DFT results

Compound & Space group & Theory & Result \\
\hline
Ba$_{3}$TiO$_{5}$ & I4/mcm, tetragonal & r²SCAN & density 5.64 g/cc; decomposition energy ΔE$_{d}$ (compound minus competing phases) -7 meV/atom; cohesion energy 5.94 eV/atom \\
La$_{3}$As$_{5}$O$_{12}$ & R3, rhombohedral & HSE06 & magnetization M 0.00 Bohr magnetons per atom \\